{"formula": "Mg3GeS4", "sg": "Pmmn", "xc": "HSE", "computed min. direct gap [eV]": 1.99, "bandgap calculated with spin–orbit coupling (SOC) [eV]": 1.97, "mass per unit volume [g/cm³]": 2.59, "decomposition energy (negative if stable) [meV atom⁻¹]": 145}
{"formula": "K2Ti2O3Se2", "sg": "C2/m", "xc": "r²SCAN", "self-trapped hole (STH) level above Ev [eV]": 1.03, "self-trapping energy of the hole polaron [eV]": 0.32}